Within PBEsol (partly with r²SCAN force constants) + T-matrix and Boltzmann transport, F_C in 3C-silicon carbide (charge +2, 1 unpaired electron, no free-carrier scattering, 1e20 defects/cm³) (remark: the same calculation in r2SCAN missed its lab check on dopants that give free carriers; the defect's scattering is probably a little low; leaves out scattering by the defect's spin or reorientation; may not be converged in the phonon mesh; from a small supercell, whose images affect the defect strongly; rough, as an atom is too loosely held to be harmonic) is found to have a reduction in lattice thermal conductivity at 300 K of 62 % and a defect contribution to the thermal resistivity at 300 K of 3.4 m K/kW. Niᵢ in alpha-gallium oxide (R3̄c) (charge +2, 2 unpaired electrons, no free-carrier scattering, 1e20 defects/cm³, averaged over directions) was studied in r²SCAN + T-matrix and Boltzmann transport (remark: this method missed its lab check on dopants that give free carriers; the defect's scattering is probably a little low; leaves out scattering by the defect's spin or reorientation), where its reduction in lattice thermal conductivity at 300 K equals 18 % and its defect contribution to the thermal resistivity at 300 K equals 13 m K/kW.